- V3Sb(PO4)6 (P1): r²SCAN N_v at 300 K 7.3e+20 cm^-3, separation of the two highest valence bands in the VBM spin channel 0.04 eV, separation of the valence-band edges of the two spin channels 1.58 eV
- InNiNaCl6 (P-31c): r2SCAN+U N_v at 300 K 1.2e+21 cm^-3, separation of the two highest valence bands in the VBM spin channel 0.00 eV, separation of the valence-band edges of the two spin channels 0.12 eV
- Co2Fe3V(PO4)6 (P1): r2SCAN+U N_v at 300 K 3e+20 cm^-3, separation of the two highest valence bands in the VBM spin channel 0.08 eV, separation of the valence-band edges of the two spin channels 0.18 eV
- Na2CePmS4 (P2/m): r²SCAN N_v at 300 K 1.4e+21 cm^-3, separation of the two highest valence bands in the VBM spin channel 1.95 eV, separation of the valence-band edges of the two spin channels 2.01 eV
- Fe5O7 (Cm): r2SCAN+U N_v at 300 K 7.1e+20 cm^-3, separation of the two highest valence bands in the VBM spin channel 1.59 eV, separation of the valence-band edges of the two spin channels 0.91 eV
- CaMn2(P2O7)2 (P1): r2SCAN+U N_v at 300 K 4.6e+20 cm^-3, separation of the two highest valence bands in the VBM spin channel 0.24 eV, separation of the valence-band edges of the two spin channels 0.40 eV
- CaCrP2O8 (P-3): r2SCAN+U N_v at 300 K 6.3e+20 cm^-3, separation of the two highest valence bands in the VBM spin channel 0.00 eV, separation of the valence-band edges of the two spin channels 0.21 eV
- CuB2S4O16 (P-1): r²SCAN N_v at 300 K 6.6e+20 cm^-3, separation of the two highest valence bands in the VBM spin channel 0.46 eV, separation of the valence-band edges of the two spin channels 0.43 eV
- FeSrF4 (C2/c): r2SCAN+U N_v at 300 K 2.2e+21 cm^-3, separation of the two highest valence bands in the VBM spin channel 0.00 eV, separation of the valence-band edges of the two spin channels 1.88 eV
- YCeBr6 (C2/m): r2SCAN+rVV10 N_v at 300 K 3.1e+21 cm^-3, separation of the two highest valence bands in the VBM spin channel 1.78 eV, separation of the valence-band edges of the two spin channels 1.79 eV
- InPdNaF6 (P-31c): r²SCAN N_v at 300 K 3.8e+21 cm^-3, separation of the two highest valence bands in the VBM spin channel 0.00 eV, separation of the valence-band edges of the two spin channels 0.33 eV
- CrBa2S4 (Pnma): r2SCAN+rVV10 N_v at 300 K 3.8e+19 cm^-3, separation of the two highest valence bands in the VBM spin channel 0.00 eV, separation of the valence-band edges of the two spin channels 0.98 eV
- PuCsSe2 (R-3m): r2SCAN+rVV10 N_v at 300 K 8.8e+18 cm^-3, separation of the two highest valence bands in the VBM spin channel 0.52 eV, separation of the valence-band edges of the two spin channels 1.63 eV
- Tc2Lu5O12 (C2/m): r²SCAN N_v at 300 K 5.7e+20 cm^-3, separation of the two highest valence bands in the VBM spin channel 0.08 eV, separation of the valence-band edges of the two spin channels 0.07 eV
- C2H12Fe2N2O10P2 (P21/c): r2SCAN+U+rVV10 N_v at 300 K 5.2e+20 cm^-3, separation of the two highest valence bands in the VBM spin channel 0.00 eV
- Co2O3H3Br (C2/m): r2SCAN+U N_v at 300 K 4.8e+19 cm^-3, separation of the two highest valence bands in the VBM spin channel 0.34 eV, separation of the valence-band edges of the two spin channels 0.41 eV
- MnAgLiCl6 (P-31c): r2SCAN+U N_v at 300 K 8.4e+19 cm^-3, separation of the two highest valence bands in the VBM spin channel 0.00 eV, separation of the valence-band edges of the two spin channels 0.14 eV
- MoTl2F6 (P-3m1): r2SCAN+U N_v at 300 K 1.4e+21 cm^-3, separation of the two highest valence bands in the VBM spin channel 0.00 eV, separation of the valence-band edges of the two spin channels 1.57 eV
- VIn2NaF6 (R-3m): r2SCAN+U N_v at 300 K 1.1e+21 cm^-3, separation of the two highest valence bands in the VBM spin channel 0.00 eV, separation of the valence-band edges of the two spin channels 0.78 eV
- CeOI (P4/nmm): r2SCAN+rVV10 N_v at 300 K 5.5e+20 cm^-3, separation of the two highest valence bands in the VBM spin channel 0.00 eV, separation of the valence-band edges of the two spin channels 2.37 eV
- CoMn2P3O12 (P-1): r2SCAN+U N_v at 300 K 8.5e+19 cm^-3, separation of the two highest valence bands in the VBM spin channel 0.58 eV, separation of the valence-band edges of the two spin channels 0.03 eV
- UMnNa2Se4 (P2/m): r²SCAN N_v at 300 K 2.8e+20 cm^-3, separation of the two highest valence bands in the VBM spin channel 0.31 eV, separation of the valence-band edges of the two spin channels 1.22 eV
- MoVCsF6 (Imma): r2SCAN+U N_v at 300 K 5.7e+20 cm^-3, separation of the two highest valence bands in the VBM spin channel 0.15 eV
- C8H14CuN4O6 (P21): r2SCAN+rVV10 N_v at 300 K 6.1e+20 cm^-3, separation of the two highest valence bands in the VBM spin channel 0.00 eV, separation of the valence-band edges of the two spin channels 0.43 eV